Crystal & Symmetry & Case & Theory & Remark & Result & experimental value \\
\hline
barium lanthanum tantalum oxide Ba$_2$LaTaO$_6$ & R$\bar{3}$ & +1.5% uniaxial strain along [1-100] & DFT (PBEsol) & doubtful & hole mass (harmonic mean over directions) 1.445 m_e & - \\
C$_6$H$_8$N$_{10}$O$_{10}$ & P$\bar{1}$ & -0.5% biaxial strain in the (001) plane & r2SCAN+D3(BJ) & doubtful & hole mass (harmonic mean over directions) 2.602 m_e & - \\
neptunium iron silicide NpFe$_2$Si$_2$ & I4/mmm & +4.5% biaxial strain in the (001) plane & DFT (PBEsol) & doubtful & mean in-plane stress, positive in tension 13.17 GPa & - \\
intermetallic CrHf$_2$Pd & Fm$\bar{3}$m & - & vdW-DF-C09 & - & density of states within about 0.2 eV of the Fermi level 0.750 states/eV per atom & - \\
Pd3SeS5 & R3 & - & r2SCAN meta-GGA & - & density of states within about 0.2 eV of the Fermi level 0.288 states/eV per atom & - \\
intermetallic Ti$_5$Co$_4$Cu & P4/mmm & - & SevenNet-0 (machine-learned potential) & without LO-TO splitting & highest zone-center phonon frequency 220 cm-1 & - \\
V2MoNi & P4/mmm & - & DFT-LDA & - & density of states within about 0.2 eV of the Fermi level 1.287 states/eV per atom; mean Fermi velocity 2.402 10⁵ m/s & - \\
intermetallic PtCo$_3$Ga$_4$ & R3 & - & SevenNet-l3i5 (machine-learned potential) & - & lowest optical phonon at the zone centre (negative if imaginary) 90.21 cm⁻¹ & - \\
beryllium zinc telluride BeZnTe$_2$ & P$\bar{4}$m2 & +1.5% biaxial strain in the (001) plane, other dimensions held & DFT (PBEsol) & - & energy relative to the unstrained cell 3.976 meV/atom; mean in-plane stress, positive in tension 1.732 GPa & - \\
calcium oxide CaO$_2$ & I4/mmm & at 12 GPa & HSE06 hybrid DFT & - & change in volume -11.47 % & - \\
SrMgZnF6 & P312 & +0.5% biaxial strain in the (0001) plane & HSE06 hybrid DFT & - & lattice constant a 5.333 Å; lattice constant c 5.178 Å; density 3.793 g/cm³; mean distance to the nearest neighbour 2.051 Å; shortest distance from Mg to its first shell of neighbours 1.993 Å; longest distance from Mg to its first shell of neighbours 1.993 Å & - \\
Sr2PbO2S2 & C2/m & - & DFT (PBEsol) & - & bulk modulus 59 GPa & - \\
strontium indium tin oxide SrIn$_2$SnO$_6$ & R$\bar{3}$ & +1% biaxial strain in the (0001) plane, other dimensions held & DFT-LDA & - & computed band gap 2.17 eV & - \\
Cs$_2$NaNbOF$_5$ & I4mm & - & SevenNet-0 (machine-learned potential) & - & volume 18.2 Å³/atom & - \\
MnS$_5$F & C2 & - & rev-vdW-DF2 & - & net magnetic moment 0.50 μB/atom & - \\
Sn$_2$Ta$_2$SSe$_7$ & P3m1 & - & rev-vdW-DF2 & - & computed band gap 0.00 eV & - \\
CO2 & R-3m & at 0.5 GPa & HSE06+D3 & - & onset of strong absorption (10 per μm) 9.973 eV; reflectance at 589 nm 3.515 %; refractive index at 589 nm 1.462; extinction coefficient at 589 nm 0.000; refractive index at 193 nm 1.581; extinction coefficient at 193 nm 0.000 & CO2 (solid, Pa-3) at ambient pressure: refractive index = 1.41 (at 589 nm) \\
intermetallic TiTa$_2$NiAl$_8$ & Fmmm & Fmmm order with 80% unlike pairs & r2SCAN meta-GGA & - & volume 15.3 Å³/atom & - \\
AgSnBi & F-43m & - & SevenNet-0 (machine-learned potential) & - & volume 28.3 Å³/atom & - \\
α-UCdO$_4$ & - & +4.5% biaxial strain in the (0001) plane, other dimensions held & r2SCAN+SOC & - & hole mass (harmonic mean over directions) 2.092 m_e; energy relative to the unstrained cell 53.44 meV/atom; mean in-plane stress, positive in tension 13.20 GPa & - \\
Pt2FeCr & Pmma & - & DFT (PBEsol) & doubtful & net magnetic moment 0.51 μB/atom & - \\
intermetallic Na$_2$Li$_2$CaBi$_2$ & R$\bar{3}$m & - & r2SCAN+SOC & - & computed band gap 0.40 eV & - \\
Bi8Te3 & R-3m & -3% uniaxial strain along [0001] & r2SCAN+D3(BJ) & - & lattice constant a 4.516 Å; lattice constant c 64.60 Å; density 8.971 g/cm³; mean distance to the nearest neighbour 3.085 Å; shortest distance from Te to its first shell of neighbours 3.084 Å; longest distance from Te to its first shell of neighbours 3.251 Å & - \\
intermetallic ScAgNiGa & P$\bar{6}$m2 & - & PET-OMat-S (machine-learned potential) & - & bulk modulus 103 GPa & - \\
intermetallic Ru$_5$Rh$_3$ & Im$\bar{3}$m & on the lattice of Ru5Co3 & HISS & doubtful & net magnetic moment 2.10 μB/atom & - \\
intermetallic Ti$_4$CuAl & P4/mmm & +1.5% biaxial strain in the (110) plane & r2SCAN meta-GGA & - & computed band gap 0.00 eV & - \\
intermetallic Hf$_4$InGa & Cmmm & +2.4% uniaxial strain along [010], other dimensions held & SCAN+rVV10 & - & density of states within about 0.2 eV of the Fermi level 0.382 states/eV per atom & - \\
rubidium calcium magnesium antimonide Rb$_2$CaMgSb$_2$ & P$\bar{4}$m2 & on the lattice of Rb2CaMgBi2 & PET-OMat-S+D3(BJ) (machine-learned potential) & - & bulk modulus 17 GPa & - \\
InGa$_5$Te$_3$Se$_3$ & Cm & +1% biaxial strain in the (001) plane & vdW-DF-cx & - & hole mass (harmonic mean over directions) 0.414 m_e & - \\
SrCaY2O8 & Cm & - & SG4 & - & density of states within about 0.4 eV of the Fermi level 0.946 states/eV per atom & - \\
Ni3Sb4 & C2/m & at 2.5 GPa & r2SCAN meta-GGA & - & longest distance from Sb to its first shell of neighbours 2.895 Å; change in volume -2.355 % & - \\
SiBr$_3$ & R$\bar{3}$ & on the lattice of SiI3 & PET-OMat-S+D3(BJ) (machine-learned potential) & - & elastic constant C11 2.14 GPa; elastic constant C12 0.26 GPa; elastic constant C13 -0.61 GPa; elastic constant C33 7.69 GPa; elastic constant C44 -0.69 GPa & - \\